DFT results

AgMn(SeO4)2 (C2/m) | DFT-r2SCAN | nearest-neighbour bond length d(Se–O): 1.61 angstrom | nearest-neighbour bond length d(Mn–O): 1.87 angstrom | nearest-neighbour bond length d(Ag–O): 2.39 angstrom
RhKCsF<sub>6</sub> (P312, #149) | DFT-r2SCAN | nearest-neighbour bond length d(Rh–F): 1.92 angstrom | nearest-neighbour bond length d(K–F): 2.62 angstrom | nearest-neighbour bond length d(Cs–F): 3.01 angstrom
PdTi2Se4 (C2/m) | DFT-r2SCAN | nearest-neighbour bond length d(Ti–Se): 2.56 angstrom | nearest-neighbour bond length d(Pd–Se): 2.64 angstrom
ordered Ba<sub>0.5</sub>Sr<sub>2.5</sub>As<sub>2</sub> (C2/m, #12) | r²SCAN+rVV10 | nearest-neighbour bond length d(Sr–As): 3.05 angstrom | nearest-neighbour bond length d(Ba–As): 3.29 angstrom
AlFrSe<sub>2</sub> (C2/c, #15) | r²SCAN+rVV10 | nearest-neighbour bond length d(Al–Se): 2.39 angstrom | nearest-neighbour bond length d(Fr–Se): 3.80 angstrom
GaFeSc<sub>2</sub> (P4/mmm, #123) | DFT-r2SCAN | nearest-neighbour bond length d(Sc–Fe): 2.78 angstrom | nearest-neighbour bond length d(Sc–Ga): 2.91 angstrom
Bi<sub>2</sub>RhY (I4/mmm, #139) | r²SCAN+rVV10 | nearest-neighbour bond length d(Rh–Bi): 2.75 angstrom | nearest-neighbour bond length d(Y–Rh): 3.12 angstrom | first-neighbor distance r(Bi–Bi): 3.21 angstrom
V<sub>4</sub>SiC<sub>3</sub> (P6<sub>3</sub>/mmc, #194) | DFT-r2SCAN | nearest-neighbour bond length d(V–C): 2.00 angstrom | nearest-neighbour bond length d(V–Si): 2.57 angstrom
cubic H4MnRh3 (Pm-3m, cubic) | DFT-r2SCAN | nearest-neighbour bond length d(Mn–H): 2.01 angstrom | nearest-neighbour bond length d(Rh–H): 2.01 angstrom
ZrY<sub>2</sub>Ge<sub>2</sub> (P4/mbm, #127) | DFT-r2SCAN | first-neighbor distance r(Ge–Ge): 2.61 angstrom | nearest-neighbour bond length d(Zr–Ge): 2.92 angstrom | nearest-neighbour bond length d(Y–Ge): 2.96 angstrom
Ir<sub>4</sub>Sc<sub>11</sub> (Fm-3m, #225) | DFT-r2SCAN | nearest-neighbour bond length d(Sc–Ir): 2.64 angstrom
ordered Hg<sub>0.5</sub>Zn<sub>0.5</sub>Te (Pna2<sub>1</sub>, #33) | r²SCAN+rVV10 | nearest-neighbour bond length d(Zn–Te): 2.63 angstrom | nearest-neighbour bond length d(Hg–Te): 2.82 angstrom